First-principles data

| crystal | space group | system | functional | result | experimental value |
|---|---|---|---|---|---|
| spinel trisilicon tetranitride | - | - | DFT (r2SCAN) | minimum optical phonon frequency ω_min at the Γ point (imaginary modes negative) 318.7 cm-1; Tr(κL)/3 at 300 K 117.4 W/(m·K); Tr(κL)/3 at 300 K with zero isotopic mass variance 121.1 W/(m·K) | Si3N4 (phase not stated): thermal conductivity = 30 W/(m K) (bulk material) |
| Al3 Ni1 Ti2 | R-3m, #166 | lattice fixed to that of Ti2PdAl3 | hybrid DFT (HSE06) | minimum optical phonon frequency ω_min at the Γ point (imaginary modes negative) 105.2 cm-1 | - |
| Ag1 Cl4 Cu2 | I-4, #82 | - | PET-OMat-S (machine-learned potential) | minimum optical phonon frequency ω_min at the Γ point (imaginary modes negative) 42.45 cm-1 | - |
| Al1 As1 Ga3 Sb3 | P3m1, #156 | [11-20] axis strained uniaxially by -2% | PET-OMAD-S (machine-learned potential) | minimum optical phonon frequency ω_min at the Γ point (imaginary modes negative) 36.35 cm-1 | - |
| Pb3 Se2 Te2 Zn1 | Amm2, #38 | - | PET-OMAD-S (machine-learned potential) | minimum optical phonon frequency ω_min at the Γ point (imaginary modes negative) 25.35 cm-1 | - |
| O1 Se3 Sr4 | Pmmm, #47 | - | DFT (r2SCAN) | minimum optical phonon frequency ω_min at the Γ point (imaginary modes negative) -130.7 cm-1; average high-frequency dielectric constant 4.571; polarization-averaged long-wavelength refractive index 2.138 | - |
| VMoS4 | Pm | - | HSE06+D3(BJ) | minimum optical phonon frequency ω_min at the Γ point (imaginary modes negative) 179.8 cm-1 | - |
| PbTe (lead monotelluride) | P6_3/mmc, #194 | [11-20] axis strained uniaxially by +1.6% | SevenNet-l3i5 (machine-learned potential) | minimum optical phonon frequency ω_min at the Γ point (imaginary modes negative) 21.08 cm-1 | - |
| B2 C1 Se1 | I-42d, #122 | P = 5 GPa | DFT (PBEsol) | minimum optical phonon frequency ω_min at the Γ point (imaginary modes negative) 243.2 cm-1 | - |
| Cr1 F6 Zn1 | R-3, #148 | [0001] axis strained uniaxially by -1.2% | DFT (PBEsol) | minimum optical phonon frequency ω_min at the Γ point (imaginary modes negative) 110.2 cm-1 | - |
| Al1 Ga3 N1 P3 | Pmm2, #25 | - | DFT (r2SCAN) | minimum optical phonon frequency ω_min at the Γ point (imaginary modes negative) 89.39 cm-1 | - |
| Au4 Ti1 | I4/m, #87 | biaxially strained by +2.4% in the (110) plane, cell otherwise fixed | PET-OMAD-S (machine-learned potential) | minimum optical phonon frequency ω_min at the Γ point (imaginary modes negative) 61.64 cm-1 | - |
| Sc4PSe3 | Pm-3m | +1% biaxial strain in the (111) plane | hybrid DFT (HSE06) | minimum optical phonon frequency ω_min at the Γ point (imaginary modes negative) 78.99 cm-1 | - |
| Nb1 P2 Sc1 V2 | I4mm, #107 | - | PET-OMAD-S (machine-learned potential) | minimum optical phonon frequency ω_min at the Γ point (imaginary modes negative) 154.8 cm-1 | - |
| Fe3 Ge2 Sn1 | P6/mmm, #191 | - | HISS | minimum optical phonon frequency ω_min at the Γ point (imaginary modes negative) 51.19 cm-1 | - |
| Au2 Mg1 Sn1 | P4/mmm, #123 | - | hybrid DFT (HSE06) | minimum optical phonon frequency ω_min at the Γ point (imaginary modes negative) 19.66 cm-1 | - |